Computed values

| compound | space group | case | method | result |
|---|---|---|---|---|
| ZrPdSn | F-43m | +0.75% biaxial strain in the (111) plane | HSE | calculated E<sub>gap</sub> 0.58 eV |
| Mg<sub>3</sub>GeZn<sub>2</sub>O<sub>6</sub> | P3m1, no. 156 | - | GGA-PBEsol | formation energy from the elements -1.91 eV/atom |
| Hf-Ta-Mn compound HfTaMn<sub>4</sub> | P6<sub>3</sub>/mmc, no. 194 | - | GGA-PBE | formation energy from the elements -0.21 eV/atom |
| Si11GeN16 | P1 | +1% uniaxial strain along [001] | PBE+D3(BJ) | calculated E<sub>gap</sub> 4.41 eV |